Compound & Symmetry & System & Method & Result \\
\hline
sodium barium lanthanum bromide (NaBaLaBr$_6$) & P3 & +1% (0001) biaxial strain & r²SCAN & atomic volume 31 Å³/atom \\
Al$_3$Mo$_2$Cu intermetallic & P4/mmm & +1% (001) biaxial strain & HSE & DOS near E$_F$ (about ±0.2 eV) 0.403 states/eV per atom; energy difference ΔE with respect to the unstrained lattice 2.710 meV/atom; avg. in-plane stress (+ = tension) 2.813 GPa \\